Q: What does LDA give for GaN (wurtzite), Yb content 8.33% of cation sites (zero stress, one Ga44Yb4N48 special quasirandom structure (SQS)) (remark: not checked against measurements)?
A: The static dielectric tensor component ε11 = ε22 at constant strain (3 ∥ c) is 10.06 and the κ33 (static, fixed strain) is 11.39.

Q: What does HSE06 give for AlN (wurtzite), Ga content 8.33% and Lu content 8.33% of cation sites (zero stress, one Al40Ga4Lu4N48 special quasirandom structure (SQS))?
A: The static dielectric tensor component ε11 = ε22 at constant strain (3 ∥ c) is 8.30 and the κ33 (static, fixed strain) is 9.85.

Q: What does r2SCAN give for AlN (wurtzite), Mg content 16.7% and Hf content 16.7% of cation sites (zero stress, one Al32Mg8Hf8N48 special quasirandom structure (SQS))?
A: The static dielectric tensor component ε11 = ε22 at constant strain (3 ∥ c) is 8.92 and the κ33 (static, fixed strain) is 11.89.

Q: What does PBEsol give for wurtzite GaN with Gd on 33.3% of the cation sites ((0001) film at -3% biaxial strain, one quasi-random Ga32Gd16N48 cell) (remark: not checked against measurements)?
A: The static dielectric tensor component ε11 = ε22 at constant strain (3 ∥ c) is 12.73 and the κ33 (static, fixed strain) is 14.31.